DFT results

PBEsol+D3(BJ) run on cubic spinel cadmium indate finished: ΔE_f = -1.56 eV per atom
PBEsol run on CuVO3 in No. 63 finished: ΔE_f = -1.71 eV per atom
PBEsol run on HgIn2Te4 in No. 111 finished: ΔE_f = -0.25 eV per atom
HSE06 run on Rb3Sc2AlSb3H3 in No. 146 finished: ΔE_f = -0.51 eV per atom